compound & symmetry & system & theory & remark & surface energy [J/m²] \\
\hline
cubic BAs & F-43m & (331) surface & r2SCAN & may be polar & 1.90 \\
Zr2IrAl3 & R-3m & (01-15) slab & r2SCAN & - & 2.06 \\
Fe8Co2Ga & C2/m & (111) surface & r2SCAN & - & 2.47 \\
CsGd2CuTe4 & C2/m & (10-1) slab & r2SCAN & perhaps lowered by a distortion & 0.42 \\